Q: What does LDA give for the (100) ScPtAg surface in P4/nmm (8.7 Å slab)?
A: The theoretical band-gap energy is 0.0 eV.